{"compound": "CsCl-type indium monoselenide", "space_group": "Pm-3m", "method": "SCAN", "electronic density of states near the Fermi level (within about 0.2 eV) [states/eV per atom]": 0.328, "⟨v_F⟩ [10⁵ m/s]": 8.744}
{"compound": "C6H16Cu2N2O12", "space_group": "P-1", "method": "r2SCAN+D3(BJ)", "b-axis length [Å]": 7.222, "volumetric mass density [g cm⁻³]": 2.135, "mean distance to the closest neighbouring atom [Å]": 1.137, "shortest O–X distance (X in the first shell) [Å]": 0.974, "d_max from O to its first coordination shell [Å]": 1.283}
{"compound": "Nb2Ni2Zn3", "space_group": "C2/m", "system": "-1% uniaxial strain along [010]", "method": "r2SCAN", "d_max from Ni to its first coordination shell [Å]": 2.856, "mean lateral strain ε_lat [%]": 0.405}
{"compound": "Ga2BPAs2", "space_group": "Imm2", "system": "under biaxial strain of +1% in the (001) plane", "method": "GW (G0W0 from r2SCAN)", "calculated minimum direct band gap [eV]": 1.323}
{"compound": "gamma-germanium telluride", "system": "pressure: 4 GPa", "method": "r2SCAN+rVV10", "electronic density of states near the Fermi level (within about 0.4 eV) [states/eV per atom]": 0.161}
{"compound": "Na3ClBr2", "space_group": "P-3m1", "method": "HSE06", "calculated minimum direct band gap [eV]": 5.404, "G_Hill [GPa]": 12.96, "Young's modulus (Voigt–Reuss–Hill average) [GPa]": 32.43, "C11 [GPa]": 38.23, "C12 [GPa]": 12.79, "C13 [GPa]": 14.32}
{"compound": "AgCu7", "space_group": "P-6m2", "method": "vdW-DF", "electronic density of states near the Fermi level (within about 0.2 eV) [states/eV per atom]": 0.289}
{"compound": "B7N3P3As", "space_group": "Imm2", "system": "+1.6% strain applied along the [001] axis", "method": "PBEsol", "E_strained − E_unstrained [meV/atom]": 2.784, "uniaxial stress (+ tensile, − compressive) [GPa]": 6.280}
{"compound": "Al3Sb2As", "space_group": "Cmcm", "system": "-2.4% strain applied along the [001] axis", "method": "PET-MAD-S 1.6 (machine-learned potential)", "E_strained − E_unstrained [meV/atom]": 3.148, "uniaxial stress (+ tensile, − compressive) [GPa]": -1.910}
{"compound": "Zn5S3Se2", "space_group": "R3m", "system": "-2.25% strain applied along the [0001] axis", "method": "vdW-DF2", "m_e* [m₀]": 0.12}
{"compound": "silver (Ag)", "space_group": "Im-3m", "system": "pressure: 2 GPa", "method": "r2SCAN", "lattice parameter along the a axis [Å]": 3.245, "volumetric mass density [g cm⁻³]": 10.48, "mean distance to the closest neighbouring atom [Å]": 2.810, "mean Ag-site bond distance (CN = 8) [Å]": 2.810, "measured": "Ag (phase not stated) at ambient pressure: density 10.5 g/cm³ (293 K, cubic)"}
{"compound": "Ni2Cu2Zn", "space_group": "R-3m", "method": "PBEsol", "remark": "without LO-TO splitting", "highest optical phonon frequency at Γ [cm⁻¹]": 286}
{"compound": "La3Pt3InGaSn", "space_group": "Pm", "method": "r2SCAN", "shortest In–X distance (X in the first shell) [Å]": 2.853, "d_max from In to its first coordination shell [Å]": 3.496}
{"compound": "CoPt2Ni9", "space_group": "P-3m1", "system": "under biaxial strain of +0.5% in the (0001) plane", "method": "PBEsol", "electronic density of states near the Fermi level (within about 0.4 eV) [states/eV per atom]": 1.443, "spin polarisation of the electronic states near the Fermi level [%]": -58.83, "largest local spin magnetic moment μ_spin [μ_B]": 1.887, "E_strained − E_unstrained [meV/atom]": 0.833, "average in-plane stress (tensile positive) [GPa]": 2.323}
{"compound": "C2HgN2", "space_group": "I-42d", "system": "pressure: 6 GPa", "method": "mBJ", "harmonic mean of the directional hole effective masses [m₀]": 2.401}
{"compound": "aluminum nitride (AlN)", "space_group": "Fm-3m", "system": "-3% strain applied along the [110] axis", "method": "PET-MAD-S 1.6 (machine-learned potential)", "E_strained − E_unstrained [meV/atom]": 12.42, "uniaxial stress (+ tensile, − compressive) [GPa]": -16.63}